At the DFT-r2SCAN level, ordered Mg$_{0.5}$Cd$_{0.5}$Ga$_2$O$_4$ (space group F-43m) (remark: doubtful: it includes the strain energy of another functional's geometry) shows an energy of mixing ΔE$_{mix}$ (reference states: MgGa$_2$O$_4$ and CdGa$_2$O$_4$, both in space group Fd-3m) of 13.43 meV atom⁻¹.